First-principles data

Calculations on amorphous TaN with one Ta atom replaced by Hf (site average) with r2SCAN (remark: not checked against measurements; a learned potential made the glass) yield a formation energy of the substitutional atom, bulk Hf and Ta references of -0.99 eV.